DFT results

monoclinic Si(110) surface (C2/m), H-passivated thin film, t = 10.8 Å by r2SCAN -> ionization potential (IP) 5.48 eV
BaCa2Br6 (P-31m), (11-20) surface, 7.4 Å film by vdW-DF2 -> ionization potential (IP) 7.09 eV
Hf$_{2}$Sn$_{2}$PtSe$_{10}$, freestanding sheet by mTASK -> ionization potential (IP) 6.06 eV
rhombohedral ZnSe(11$\bar{2}$0) surface (R3m), 10.0-Å-thick slab by mBEEF -> ionization potential (IP) 6.20 eV [lab value: ZnSe (phase not stated): ionisation energy 6.82 eV (photothreshold)]
monoclinic ordered MoSe$_{1.8}$Te$_{0.2}$ (Cm), freestanding sheet, layer number N = 1 by LDA (remark: doubtful) -> ionization potential (IP) 5.70 eV
monoclinic Bi$_{2}$InS$_{4}$Cl(010) surface (C2/m), 9.7-Å-thick slab by r2SCAN -> ionization potential (IP) 5.98 eV
tetragonal Cs$_{4}$RhO$_{4}$(100) surface (I4/m), 12.9-Å-thick slab by HSE06 (remark: not the ground state) -> ionization potential (IP) 2.82 eV
HfTiS4 (C2/m), sheet, 1 layer by SCAN+rVV10 -> ionization potential (IP) 6.38 eV
WMoO6 (Pm), sheet, 1 layer by LDA (remark: doubtful) -> ionization potential (IP) 8.46 eV
tetragonal LaAgOSe(100) surface (P4/nmm), 10.2-Å-thick slab by TASK -> ionization potential (IP) 3.42 eV
orthorhombic BaZnO$_{2}$(100) surface (Pnma), 11.9-Å-thick slab by HISS+SOC -> ionization potential (IP) 4.17 eV
tetragonal Cd$_{2}$OS(110) surface (I$\bar{4}$2d), 7.7-Å-thick slab by r2SCAN -> ionization potential (IP) 6.05 eV
trigonal CsYCdBr$_{6}$(11$\bar{2}$0) surface (P312), 3.6-Å-thick slab by optB88-vdW -> ionization potential (IP) 6.58 eV
ilmenite NiTiO$_{3}$(11$\bar{2}$0) surface (R$\bar{3}$), 5.0-Å-thick slab by r2SCAN (remark: not the ground state) -> ionization potential (IP) 6.32 eV
ordered Hf$_{0.25}$Zr$_{0.75}$S$_{2}$, freestanding sheet by LDA -> ionization potential (IP) 6.62 eV
orthorhombic Mg$_{2}$ZnS$_{2}$Se(110) surface (Cmc2$_{1}$), 12.0-Å-thick slab by r2SCAN -> ionization potential (IP) 6.66 eV
monoclinic BaSnO$_{3}$(010) surface (C2/c), 10.4-Å-thick slab by PBEsol -> ionization potential (IP) 4.27 eV [lab value: BaSnO3 (Pm-3m): ionisation energy 7.01 eV]
monoclinic AgZnGaSe$_{3}$(010) surface (Cm), 6.0-Å-thick slab by HSE06 -> ionization potential (IP) 6.19 eV
Sn2TeSe6, neutral Sn-on-Se antisite (next to 1 Sn and 2 Te) in a sheet, 27-atom cell by HISS (remark: doubtful) -> ionization potential (IP) 6.21 eV
BaSrCdPBi (Cmc21), (100) surface, 4.6 Å film by vdW-DF-cx -> ionization potential (IP) 2.88 eV
orthorhombic ordered InAs$_{0.5}$Sb$_{0.5}$(110) surface (Pmc2$_{1}$), 3.9-Å-thick slab by HSE06 -> ionization potential (IP) 5.33 eV
monoclinic RbBeI$_{3}$(001) surface (C2/m), 18.0-Å-thick slab by HISS -> ionization potential (IP) 6.76 eV
monoclinic BaLaAgS$_{3}$(010) surface (P2$_{1}$/m), 4.2-Å-thick slab by HISS+SOC -> ionization potential (IP) 5.18 eV
Hg2ZnSeTe2 (Cm), (010) surface, 8.8 Å film by r2SCAN -> ionization potential (IP) 5.41 eV